Calculated properties

r²SCAN run on OsSr2LiN4 in P2_1/m, No. 11 finished: nearest-neighbour Os–N distance = 1.81 Å, nearest-neighbour Li–N distance = 1.98 Å, nearest-neighbour Sr–N distance = 2.61 Å
r²SCAN run on Pb2TeO6 in P-31c, No. 163 finished: nearest-neighbour Te–O distance = 1.94 Å, nearest-neighbour Pb–O distance = 2.18 Å
r²SCAN run on Cs3TmF6 in P-1 finished: nearest-neighbour Tm–F distance = 2.13 Å, nearest-neighbour Cs–F distance = 2.89 Å
r2SCAN+rVV10 run on NbS3Br in C2/m, No. 12 finished: dNN(S–S) = 2.05 Å, nearest-neighbour Nb–S distance = 2.49 Å, nearest-neighbour Nb–Br distance = 2.68 Å
r²SCAN run on Mg3Ga5 in Cmcm finished: dNN(Ga–Ga) = 2.53 Å, nearest-neighbour Mg–Ga distance = 2.71 Å
r²SCAN run on InCu5Sr in I-4m2, No. 119 finished: dNN(Cu–Cu) = 2.45 Å, nearest-neighbour Cu–In distance = 2.61 Å, nearest-neighbour Sr–Cu distance = 2.96 Å
r2SCAN+U run on In2CeRbBr6 in R3, No. 146 finished: nearest-neighbour Ce–Br distance = 2.91 Å, nearest-neighbour In–Br distance = 3.22 Å, nearest-neighbour Rb–Br distance = 3.37 Å
r2SCAN+rVV10 run on ReCs2I4Cl2 in C2/m, No. 12 finished: nearest-neighbour Re–Cl distance = 2.37 Å, nearest-neighbour Re–I distance = 2.74 Å, nearest-neighbour Cs–Cl distance = 3.67 Å
r²SCAN run on TaNd3O7 in Cmcm, No. 63 finished: nearest-neighbour Ta–O distance = 1.99 Å, nearest-neighbour Nd–O distance = 2.30 Å
r²SCAN run on Cu3Bi4SrO12 in Im-3, No. 204 finished: nearest-neighbour Cu–O distance = 1.95 Å, nearest-neighbour Bi–O distance = 2.23 Å, nearest-neighbour Sr–O distance = 2.89 Å
r2SCAN+rVV10 run on C9H8N4 in P21 finished: nearest-neighbour H–N distance = 1.02 Å, nearest-neighbour C–H distance = 1.08 Å, nearest-neighbour C–N distance = 1.30 Å
r²SCAN run on EuCm(PO4)2 in I-4m2, No. 119 finished: nearest-neighbour P–O distance = 1.54 Å, minimum Cm–O interatomic distance = 2.39 Å, nearest-neighbour Eu–O distance = 2.39 Å